Calculated properties

1. KGdPt5Cd2 (R-3m): r²SCAN shear modulus 46 GPa, Young's modulus 122 GPa